DFT results

Crystal & Symmetry & Case & Method & Result & observed \\
\hline
Cl5 Cs2 Nb1 Se1 & I4mm & point defect Te$_\text{Se}$, 1 in 4 & HSE06 & calculated widest gap near the Fermi level 2.260 eV; calculated gap between filled and empty levels 2.260 eV & - \\
Pb3S2Te & P-1 & - & PBEsol & calculated widest gap near the Fermi level 0.388 eV; calculated gap between filled and empty levels 0.388 eV & - \\
potassium aurate (KAuO$_{2}$) & Cmcm & - & HSE06 & calculated widest gap near the Fermi level 3.228 eV; calculated gap between filled and empty levels 3.228 eV & - \\
pyrite-type lead dioxide & - & point defect Cr$_\text{Pb}$, 1 in 8 & HSE06 & calculated widest gap near the Fermi level 0.386 eV; calculated gap between filled and empty levels 0.386 eV; largest spin moment on one atom 2.089 μB & undoped PbO2 (β, P42/mnm): optical gap = 1.7 eV \\
Ca5 S6 Sr1 & C2/m & point defect As$_\text{S}$ (site 2 of 2), 1 in 24 & HSE06 & calculated widest gap near the Fermi level 1.635 eV; calculated gap between filled and empty levels 1.148 eV; net spin moment of the cell 1 μB; largest spin moment on one atom 0.569 μB & - \\
Al3 As3 Ga4 P4 & Cm & point defect Hg$_\text{Al}$ (site 3 of 3), 1 in 9 & TM & calculated widest gap near the Fermi level 1.223 eV; calculated gap between filled and empty levels 0.000 eV & - \\
Co1 Hf1 O8 Sr4 & Cmmm & - & r2SCAN+rVV10 & calculated widest gap near the Fermi level 0.653 eV; calculated gap between filled and empty levels 0.653 eV & - \\
BaSr2S3 & P-3m1 & neutral Ba-on-Sr antisite, 24-atom cell & DD-r2SCANH & calculated widest gap near the Fermi level 3.978 eV; calculated gap between filled and empty levels 3.978 eV & - \\
In5Ga2AlN8 & P3m1 & As substituting for N (site 2 of 8), 1 in 24 & HSE06 & calculated widest gap near the Fermi level 0.395 eV; calculated gap between filled and empty levels 0.395 eV & - \\
Y3Sc2InN6 & P2/m & S substituting for N (next to 2 Sc and 4 Y), 1 in 12 & r2SCAN+D3(BJ)-ATM & calculated widest gap near the Fermi level 0.690 eV; calculated gap between filled and empty levels 0.000 eV & - \\
ordered In$_{0.125}$Ga$_{0.75}$Al$_{0.125}$Sb & P1 & - & r2SCAN & calculated widest gap near the Fermi level 0.328 eV; calculated gap between filled and empty levels 0.328 eV & - \\
chalcopyrite ZnSnAs2 & I-42d & Cd substituting for Sn, 1 in 10 & r2SCAN+rVV10 & calculated widest gap near the Fermi level 0.368 eV; calculated gap between filled and empty levels 0.000 eV & undoped ZnSnAs2 (I-42d): band gap = 0.7 eV \\
O5 Se1 U1 & P2$_{1}$/m & - & LDA+U & calculated widest gap near the Fermi level 2.967 eV; calculated gap between filled and empty levels 2.967 eV & - \\
Cs3 F6 Ir1 & C2/m & neutral point defect F$_\text{i}$, 30-atom cell & HSE03 & calculated widest gap near the Fermi level 2.505 eV; calculated gap between filled and empty levels 0.345 eV; net spin moment of the cell 1 μB & - \\
Al5 Ga2 P7 & R3m & point defect Si$_\text{P}$ (site 5 of 7), 1 in 21 & HSE06 & calculated widest gap near the Fermi level 1.767 eV; calculated gap between filled and empty levels 0.000 eV & - \\
Ba2 La1 O6 Ta1 & R-3 & point defect Mg$_\text{Ta}$, 1 in 4 & HSE06 & calculated widest gap near the Fermi level 3.761 eV; calculated gap between filled and empty levels 0.167 eV; net spin moment of the cell 3 μB; largest spin moment on one atom 0.472 μB & - \\